Task: estimate the HSE06 hybrid DFT result for Pd4RuCo3Si4 in I-42m.
Answer: calculated E_gap 0.00 eV